DFT results

At the r2SCAN+rVV10 level, Ag2Cl8NbRb (space group P-1) shows an effective hole mass 22° away from the [1−1−1] direction of 0.84 mₑ, an effective hole mass 2° away from the [11−1] direction of 3.6 mₑ and an effective hole mass 22° away from the [1−11] direction of 9.3 mₑ.
According to DFT (r2SCAN), BaHf2CuP4 (space group Cmcm) has an avg. Bader charge (Ba) of 1.34 e, an avg. Bader charge (Hf) of 1.94 e, an avg. Bader charge (Cu) of 0.22 e and an avg. Bader charge (P) of -1.36 e.
At the DFT (r2SCAN) level, B2CeO6Rb2 (space group R-3m) shows a 2p-projected electron count per B site in the occupied bands of 1.0, a DOS-weighted average of E − E_VBM over occupied B 2p states of -4.11 eV, a 2p-projected electron count per O site in the occupied bands of 4.9 and a DOS-weighted average of E − E_VBM over occupied O 2p states of -2.54 eV.
According to DFT (r2SCAN), Ba2FO3Y (space group P4/nmm) has a volume of 18.6 Å³ per atom.
According to DFT (r2SCAN), TiCoNiZn (space group F-43m) has a compression modulus of 171 GPa.
According to DFT (r2SCAN), molybdenum dioxydibromide (space group Pmm2) has a r²SCAN energy gap without spin-orbit interaction of 1.04 eV.
According to DFT (r2SCAN), dihafnium nitride (space group Pnnm) has a Fermi-level density of states of 0.38 per eV per atom.
At the hybrid DFT (HSE06) level, K2C2O4·H2O (space group C2/c) shows a theoretical min. direct gap of 5.37 eV and a theoretical Eg (with SOC) of 5.33 eV.
At the DFT (r2SCAN) level, Au2CaIn5 (space group Immm) shows a L* value of 88, an a* of 1, a CIE b* of 1 and a C* of 1.
At the r2SCAN+rVV10 level, Cs2P2S6 (space group Immm) shows an avg. Bader charge (Cs) of 0.83 e, an avg. Bader charge (P) of 1.73 e and an avg. Bader charge (S) of -0.85 e.
At the DFT (r2SCAN) level, ordered Hf0.5Ti0.5In (space group P4/mmm) shows an unsigned on-site spin magnetic moment (Ti, w/ SOC) of 0.97 μ_B.
At the DFT (r2SCAN) level, FeO8V3Zn2 (space group R-3m) shows an avg. spin mag. moment per Fe (own + induced) of 4.67 μ_B and an avg. spin mag. moment per V (own + induced) of 1.89 μ_B.
At the DFT (r2SCAN) level, Hf2Rh3Zr (space group P4/mmm) shows a heat of formation of -0.86 eV atom⁻¹.
According to DFT (r2SCAN), LaCu2Sn (space group P63/mmc) has an average interband dielectric loss factor ε″ over the 800–2500 nm band of 21.
At the r2SCAN+rVV10 level, C24H40N2Si2 (space group P-1) shows a 2p-projected electron count per C site in the occupied bands of 3.1 and a DOS-weighted average of E − E_VBM over occupied C 2p states of -4.05 eV.
At the DFT (r2SCAN) level, BeGeO4Sr (space group I-4) shows a mean Bader basin volume V_Bader of Sr of 17.4 Å^3, a mean Bader basin volume V_Bader of Be of 1.4 Å^3, a mean Bader basin volume V_Bader of Ge of 7.8 Å^3 and a mean Bader basin volume V_Bader of O of 16.4 Å^3.
According to DFT (r2SCAN), CoNi2 (space group P-3m1) has a smallest cobalt–cobalt separation d_min of 2.45 angstrom and a smallest nickel–nickel separation d_min of 2.45 angstrom.
At the DFT (r2SCAN) level, Pd3PtSe4 (space group P4_2/m) shows a Pd-4d N(EF) per eV per Pd atom of 0.028, a Pt-5d N(EF) per eV per Pt atom of 0.051 and a Se-4p N(EF) per eV per Se atom of 0.045.
According to r2SCAN+rVV10 shifted to the HSE06 gap, Pr2(C2O4)3·6H2O (space group P2_1/c) has a real part of the refractive index for E ∥ b at 589 nm of 1.56, a refractive index at 13° from [001] at a wavelength of 589 nm of 1.60 and a refractive index for 589 nm light polarised at an angle of 21° to the a-axis of 1.68.
At the DFT (r2SCAN) level, Sc2CoNiIn4 (space group Amm2) shows a Co–In nearest-neighbor distance of 2.62 angstrom, a Ni–In nearest-neighbor distance of 2.62 angstrom, a Sc–Ni nearest-neighbor distance of 2.81 angstrom and a Sc–Co nearest-neighbor distance of 2.87 angstrom.
According to r2SCAN+rVV10, Br15CoHf6 (space group Im-3m) has a 3d-projected electron count per Co site in the occupied bands of 7.7, a DOS-weighted average of E − E_VBM over occupied Co 3d states of -2.08 eV, a 5d-projected electron count per Hf site in the occupied bands of 2.8, a 4p-projected electron count per Br site in the occupied bands of 5.3 and a DOS-weighted average of E − E_VBM over occupied Br 4p states of -3.55 eV.
According to DFT (r2SCAN), Ga4In3Mg2 (space group P-1) has an In-5s N(EF) per eV per In atom of 0.12, an In-5p N(EF) per eV per In atom of 0.31, a Ga-4s N(EF) per eV per Ga atom of 0.096 and a Ga-4p N(EF) per eV per Ga atom of 0.31.
According to DFT (r2SCAN), O8Se2Zr (space group Pnma) has a 4d-projected electron count per Zr site in the occupied bands of 1.7, a DOS-weighted average of E − E_VBM over occupied Zr 4d states of -4.20 eV, a 4p-projected electron count per Se site in the occupied bands of 1.4, a DOS-weighted average of E − E_VBM over occupied Se 4p states of -5.71 eV, a 2p-projected electron count per O site in the occupied bands of 4.9 and a DOS-weighted average of E − E_VBM over occupied O 2p states of -2.47 eV.
At the DFT (r2SCAN) level, GeMg2Pt (space group P6_3/mmc) shows an avg. Bader charge (Mg) of 1.57 e, an avg. Bader charge (Pt) of -2.80 e and an avg. Bader charge (Ge) of -0.33 e.